First-principles data

Calculations on tetragonal zirconium silicon telluride (ZrSiTe) in P4/nmm, No. 129 (r2SCAN-optimized geometry) with PBEsol + Boltzmann transport with a constant mean free path (remark: the same calculation in r2SCAN missed its lab check; without dispersion, so weakly bound layers or chains may lie too far apart; so anisotropic that a polycrystal's value can lie far from the mean) yield an apparent carrier density from the size of the mean Hall coefficient at 295 K of 0.691 ×10²² cm⁻³ and a Hall mobility at 295 K per nm of mean free path of 3.11 cm²/(V s).

Calculations on hexagonal YZnGa in P63/mmc, No. 194 (r2SCAN-optimized geometry) with LAK + Boltzmann transport with a constant mean free path (remark: the same calculation in r2SCAN missed its lab check) yield an apparent carrier density from the size of the mean Hall coefficient at 295 K of 24.3 ×10²² cm⁻³ and a Hall mobility at 295 K per nm of mean free path of 0.126 cm²/(V s).